Task: estimate the DFT-r2SCAN result for cubic UPbBa2O6 (Fm-3m).
Answer: mean Bader basin volume (Ba) 26.4 Å³, mean Bader basin volume (Pb) 18.9 Å³, mean Bader basin volume (U) 13.8 Å³ and mean Bader basin volume (O) 15.8 Å³

Task: estimate the DFT-r2SCAN result for tetragonal Al2Ir2MnCrTi2 (P-4m2).
Answer: mean spins with what they induce (Cr) 3.31 μB

Q: What does r2SCAN+U give for orthorhombic NbMnSr2O6 (Pnma)?
A: The volume is 12.6 Å³ per atom.

Q: What does DFT-r2SCAN give for orthorhombic SnNi (Pbam)?
A: The unscreened plasma energy of free electrons is 4.35 eV, the least unscreened plasma energy over polarisations is 2.82 eV, the lowest plasmon is 15.61 eV, the plasmonic quality −ε1/ε2 at 633 nm is 0.08, the sunlight absorbed by an opaque piece is 43 % and the daylight through a 10 nm film is 30 %.